Computed values

| Crystal | Space group | System | Functional | Remark | Surface energy γ [J/m²] |
|---|---|---|---|---|---|
| 2H-silver aluminate | - | (112̄0)-oriented surface, 7.2 Å film | MACE-MPA-0 (machine-learned potential) | - | 1.09 |
| ZrTiO4 | Pmc21 | (110) surface, 7.1 Å film | MACE-MPA-0 (machine-learned potential) | doubtful | 0.43 |
| KIn₄ | I4/mmm, no. 139 | (100)-oriented surface, 9.9 Å film | PBE | - | 0.39 |
| HfMoSi | Pnma, no. 62 | (010)-oriented surface, 6.9 Å film | PBE | doubtful: it includes the strain energy of another functional's geometry | 2.66 |
| BiAuO₃ | Ama2, no. 40 | (010)-oriented surface, 6.6 Å film | LDA | doubtful: it includes the strain energy of another functional's geometry | 0.95 |
| Zr₄AgCu | C2/m, no. 12 | (100)-oriented surface, 11.4 Å film | LDA | doubtful: it includes the strain energy of another functional's geometry | 2.46 |
| PbPd₂As₂ | P4/nmm, no. 129 | (100)-oriented surface, 8.8 Å film | PBE | - | 0.51 |
| C54 titanium disilicide | - | (001)-oriented surface, 4.3 Å film | MACE-MPA-0 (machine-learned potential) | - | 1.72 |
| Na₃PN₂O₆ | Imm2, no. 44 | (010)-oriented surface, 10.5 Å film | r2SCAN | - | 0.25 |
| TiNbRu2 | Fm-3m | (110) surface, 8.9 Å film | PBE | - | 2.10 |
| TaNbCP | P6̄m2, no. 187 | (112̄0)-oriented surface, 8.1 Å film | PBE | doubtful: the cells may differ in a second way, such as a distortion that only some of them made, so their differences needn't come from the stated change | 0.16 |
| NaTl-type LiZn | Fd3̄m, no. 227 | (111)-oriented surface, 17.8 Å film | revPBE | doubtful: it includes the strain energy of another functional's geometry | 0.80 |